Simulation summary

| Compound | Case | Method | Remark | ΔE_seg (free surface) for a solute moving from a bulk Ru substitutional site onto the Ru fracture surface, negative if bound [eV] |
|---|---|---|---|---|
| Ti at the coincidence-site interface formed by Ru(0001) and WC-structure TaN(0001) with N termination | areal solute density 1/1.01 nm⁻², commensurate 16:13 surface cells, θ = 13.9°, ε(TaN) = 2.2%, 2.2% | r2SCAN meta-GGA | not checked against measurements; an idealized interface, with no sites tried inside the TaN; the fracture surfaces are metastable | -0.54 |